Computed values

LiNbO3 (#161), structure type LiNbO3, shear plane (0001), shear direction [1-100], other σij = 0
functional: r2SCAN meta-GGA
distance between the Nb-O neighbours that the load stretches most (at 14% shear strain): 2.488 Å
distance between the Nb-O neighbours that the load stretches most (at 15% shear strain): 2.518 Å
distance between the Nb-O neighbours that the load stretches most (at 15.8% shear strain): 2.543 Å
distance between the Nb-O neighbours that the load stretches most (at 16.6% shear strain): 2.572 Å
distance between the Nb-O neighbours that the load stretches most (at 17.5% shear strain): 2.602 Å